Computed values

| Formula | Symmetry | System | Theory | Remark | Result |
|---|---|---|---|---|---|
| CoO2Zn | P3m1, No. 156 | biaxially strained by -2% in the (0001) plane | rigid-ion Morse (force field) | not the ground state | E_strain 5.395 meV/atom; mean in-plane stress (negative in compression) -3.802 GPa |
| MgS2Se2Zn3 | P3m1, No. 156 | +3% uniaxial deformation along [1-100], cell otherwise fixed | SevenNet-0 (machine-learned potential) | - | E_strain 5.554 meV/atom; longitudinal stress in uniaxial tension (+) or compression (−) 2.556 GPa |
| C2CrTi | R-3m, No. 166 | biaxially strained by -1.5% in the (11-20) plane | GGA-PBEsol | doubtful | E_strain 8.447 meV/atom |
| O4Se2Ti3 | C2, No. 5 | biaxially strained by +1.5% in the (001) plane | GGA-PBE | - | E_strain 1.353 meV/atom; mean in-plane stress (negative in compression) 0.615 GPa |
| BiCsF6 | R-3, No. 148 | biaxially strained by +0.5% in the (0001) plane | GGA-PBE | - | E_strain -0.178 meV/atom; mean in-plane stress (negative in compression) 0.127 GPa |
| ordered PtS0.5Se1.5 | - | 2D slab, under an in-plane biaxial strain of +4.8% | PET-OMat-S (machine-learned potential) | - | E_strain 45.24 meV/atom; average in-plane stress (tensile positive) 3.534 N/m |
| Cu3Fe | P4/mmm, No. 123 | biaxially strained by +1.2% in the (001) plane | EAM (force field) | doubtful | E_strain 0.770 meV/atom; mean in-plane stress (negative in compression) 0.799 GPa |
| Al2In4P3Sb3 | P3m1, No. 156 | +2.25% uniaxial deformation along [0001], cell otherwise fixed | GGA-PBEsol | - | E_strain 4.588 meV/atom; longitudinal stress in uniaxial tension (+) or compression (−) 2.318 GPa |
| AgCu2Sn | Fm-3m, No. 225 | +4.5% (111) biaxial strain, out-of-plane dimension fixed | PET-MAD-S 1.6 (machine-learned potential) | - | E_strain 43.36 meV/atom; mean in-plane stress (negative in compression) 8.892 GPa |
| AlNi2O6Sb | R3, No. 146 | biaxially strained by -1% in the (0001) plane | PET-OMat-S (machine-learned potential) | - | E_strain 2.425 meV/atom; mean in-plane stress (negative in compression) -3.682 GPa |
| cubic AsIn | F-43m, No. 216 | +1.5% uniaxial deformation along [111], cell otherwise fixed | GGA-PBE | - | E_strain 1.867 meV/atom; longitudinal stress in uniaxial tension (+) or compression (−) 1.337 GPa |
| Al2As5B2In4Sb3 | Amm2, No. 38 | shear strain of +2.25% between the [100] and [010] directions | LDA | - | E_strain 0.820 meV/atom; shear stress 0.482 GPa |